When the Si–H bond-breaking reaction of SiGe with HF in aqueous media (cluster model: Si(GeH3)(OH)2–H) (extra explicit waters: 3, etchant: 1 M, mechanism: associative, path: alternative to the lowest found) is calculated with PBE0-D3(BJ)/SMD//B3LYP-D4 (remark: this method missed its lab check; a structure keeps a stray imaginary mode), the Gibbs free energy barrier at 25 °C (largest rise from the reactants or any preceding minimum) is 65.9 kJ/mol. We ran ωB97M-V/SMD//B3LYP-D4 on Si–N bond cleavage by aqueous OH⁻ in the silicon nitride cluster model Si(NH2)2F-NHSiH3 (1 further explicit water, etchant at 1 mol/L, associative path) (remark: this method missed its lab check; with so few waters the separated reactants lie too high, so the etchant seems too reactive; ωB97M-V's Si-N barriers are far below those from measured etch rates) and found that its Gibbs free energy barrier at 25 °C (largest rise from the reactants or any preceding minimum) is 42.2 kJ/mol and its lg(k/s⁻¹) per bond from Eyring theory at 25 °C and c(etchant) = 1 mol/L is 5.4. We ran LC-ωPBE-D3(BJ)/SMD//B3LYP-D4 on the aqueous cleavage of the Ga-N bond of [Ga(OH)3-NH2]⁻ (a cluster model of GaN in an alkali) by H2O2 (keeping its O-O bond) (3 further explicit waters, etchant at 1 mol/L, a path on which the metal first binds the new group) (remark: this method missed its lab check; the metal has fewer neighbors than in many solids, so may react far more easily than its film; the metal may hold too few waters; ωB97M-V's barriers on metals are below measured ones) and found that its Gibbs free energy barrier at 25 °C (largest rise from the reactants or any preceding minimum) is 29.2 kJ/mol and its lg(k/s⁻¹) per bond from Eyring theory at 25 °C and c(etchant) = 1 mol/L is 7.7. When the aqueous cleavage of the Ti-N bond of Ti(NH2)3-NHTi(NH2)3 (a cluster model of a nitrogen-rich nitride of Ti) by water (hydrolysis in pure water, 3 additional explicit water molecules) is calculated with LC-ωPBE-D3(BJ)/SMD//B3LYP-D4 (remark: this method missed its lab check; the metal has fewer neighbors than in many solids, so may react far more easily than its film; the metal may hold too few waters; ωB97M-V's barriers on metals are below measured ones; forms with a further bridge, which can be much lower, were left out), the Gibbs free energy barrier at 25 °C (largest rise from the reactants or any preceding minimum) is 31.9 kJ/mol and the decadic logarithm of the Eyring–Polanyi rate per bond in s⁻¹ at 25 °C in neat water is 7.2. We ran ωB97M-V/C-PCM//B3LYP-D4 on HO2⁻-induced Si–Ge scission in Si(GeH3)(OH)2-GeH3 (a cluster mimicking SiGe) in aqueous medium via a pathway that preserves the reagent's O–O bond (explicit solvation by 3 further H2O, 1 mol dm⁻³ etchant, by an associative mechanism) (remark: this method missed its lab check; ωB97M-V's barriers for Ge and SiGe are far above those from measured etch rates) and found that its Gibbs free energy barrier at 25 °C (largest rise from the reactants or any preceding minimum) is 32.0 kJ/mol and its lg(k/s⁻¹) per bond from Eyring theory at 25 °C and c(etchant) = 1 mol/L is 7.2. We ran LC-ωPBE-D3(BJ)/SMD//B3LYP-D4 on the reaction of NH3 with Ga(OH)2(H2O)–OGa(OH)2(H2O) (model compound for Ga2O3) that cleaves the Ga–O linkage in aqueous solution (microsolvated by 3 extra waters, 1 mol/L etchant, metal binds the entering ligand first) (remark: this method missed its lab check; the metal has fewer neighbors than in many solids, so may react far more easily than its film; the metal may hold too few waters; ωB97M-V's barriers on metals are below measured ones; forms with a further bridge, which can be much lower, were left out) and found that its Gibbs free energy barrier at 25 °C (largest rise from the reactants or any preceding minimum) is 40.5 kJ/mol and its lg(k/s⁻¹) per bond from Eyring theory at 25 °C and c(etchant) = 1 mol/L is 5.7. We ran ωB97M-V/SMD//B3LYP-D4 on Si–Si bond rupture in aqueous medium with HF as the etching species (silicon represented by the cluster SiH2(SiH3)–SiH3) (adduct-free direct pathway, 1 M etchant, 3 added explicit waters) (remark: this method missed its lab check) and found that its Gibbs free energy barrier at 25 °C (largest rise from the reactants or any preceding minimum) is 103.8 kJ/mol, its lg(k/s⁻¹) per bond from Eyring theory at 25 °C and c(etchant) = 1 mol/L is -5.4 and its dilute-limit log k at 25 °C (k = second-order Eyring rate constant per bond in M⁻¹ s⁻¹) is -5.4. We ran r2SCAN-D4/SMD//B3LYP-D4 on the aqueous cleavage of the Si-O bond of Si(OSiH3)3-OH (a cluster model of SiO2) by OH⁻ (explicit solvation by 3 further H2O, 1 mol dm⁻³ etchant, by an associative mechanism) (remark: this method missed its lab check) and found that its Gibbs free energy barrier at 25 °C (largest rise from the reactants or any preceding minimum) is 67.8 kJ/mol and its lg(k/s⁻¹) per bond from Eyring theory at 25 °C and c(etchant) = 1 mol/L is 0.9. When the aqueous cleavage of the As-O bond of As(OH)2-OAs(OH)2 (a cluster model of the native oxide of a III-V compound of As) by water (3 further explicit waters, in pure water, an alternative to the lowest path found, direct path with no adduct) is calculated with LC-ωPBE-D3(BJ)/SMD//B3LYP-D4 (remark: this method missed its lab check), the Gibbs free energy barrier at 25 °C (largest rise from the reactants or any preceding minimum) is 91.9 kJ/mol. When the aqueous cleavage of the Ti-O bond of TiF3-OTi(OH)3 (a cluster model of TiO2) by HF with H3O⁺ (3 further explicit waters, etchant at 1 mol/L, its parts already together, a path on which the metal first binds the new group) is calculated with r2SCAN-D4/SMD//B3LYP-D4 (remark: this method missed its lab check; the metal has fewer neighbors than in many solids, so may react far more easily than its film; the metal may hold too few waters; ωB97M-V's barriers on metals are below measured ones; forms with a further bridge, which can be much lower, were left out), the Gibbs free energy barrier at 25 °C (largest rise from the reactants or any preceding minimum) is 50.3 kJ/mol and the log10(k_Eyring/s⁻¹) per bond at 25 °C with 1 mol/L pre-associated etchant is 4.0. We ran LC-ωPBE-D3(BJ)/SMD//B3LYP-D4 on Ge–Si bond cleavage in GeH2(OH)-SiH3 (a cluster model of SiGe) by HF2⁻ in aqueous solution (extra explicit waters: 3, etchant: 1 M, mechanism: associative, path: alternative to the lowest found) (remark: this method missed its lab check; ωB97M-V's barriers for Ge and SiGe are far above those from measured etch rates) and found that its Gibbs free energy barrier at 25 °C (largest rise from the reactants or any preceding minimum) is 162.2 kJ/mol. We ran r2SCAN-D4/SMD//B3LYP-D4 on hydrolysis of the Si–O bond in the SiO2 cluster model Si(OH)3-OSiH3 by H2O in aqueous solution (microsolvated by 6 additional waters, in pure water, associative channel, not the lowest located) (remark: this method missed its lab check) and found that its Gibbs free energy barrier at 25 °C (largest rise from the reactants or any preceding minimum) is 63.8 kJ/mol. We ran r2SCAN-D4/SMD//B3LYP-D4 on the cleavage of the Si–N bond of the silicon nitride cluster model Si(OH)3-NHSiH3 by NH3 in aqueous solution (explicit solvation by 3 further H2O, 1 mol dm⁻³ etchant, by an associative mechanism) (remark: this method missed its lab check; ωB97M-V's Si-N barriers are far below those from measured etch rates) and found that its Gibbs free energy barrier at 25 °C (largest rise from the reactants or any preceding minimum) is 82.4 kJ/mol and its lg(k/s⁻¹) per bond from Eyring theory at 25 °C and c(etchant) = 1 mol/L is -1.7. We ran PBE0-D3(BJ)/SMD//B3LYP-D4 on the aqueous cleavage of the Si-H bond of Si(AsH2)(SiH3)(OH)-H (a cluster model of silicon with arsenic) by OH⁻ (explicit solvation by 3 further H2O, 1 mol dm⁻³ etchant, by an associative mechanism) (remark: this method missed its lab check) and found that its Gibbs free energy barrier at 25 °C (largest rise from the reactants or any preceding minimum) is 60.8 kJ/mol and its lg(k/s⁻¹) per bond from Eyring theory at 25 °C and c(etchant) = 1 mol/L is 2.1. When the aqueous cleavage of the Si-F bond of Si(OSiH3)(OH)2-F (a cluster model of fluorinated SiO2) by OH⁻ (3 further explicit waters, etchant at 1 mol/L, associative path) is calculated with DLPNO-CCSD(T)/CBS//B3LYP-D4 plus ωB97M-V/SMD solvation (remark: this method missed its lab check), the Gibbs free energy barrier at 25 °C (largest rise from the reactants or any preceding minimum) is 55.7 kJ/mol and the lg(k/s⁻¹) per bond from Eyring theory at 25 °C and c(etchant) = 1 mol/L is 3.0. We ran LC-ωPBE-D3(BJ)/SMD//B3LYP-D4 on the aqueous cleavage of the Al-Sb bond of Al(OH)2(H2O)-SbH2 (a cluster model of AlSb) by water (3 further explicit waters, in pure water, hydrolysis) (remark: this method missed its lab check; the metal has fewer neighbors than in many solids, so may react far more easily than its film; the metal may hold too few waters; ωB97M-V's barriers on metals are below measured ones) and found that its Gibbs free energy barrier at 25 °C (largest rise from the reactants or any preceding minimum) is 29.7 kJ/mol and its decadic logarithm of the Eyring–Polanyi rate per bond in s⁻¹ at 25 °C in neat water is 7.6.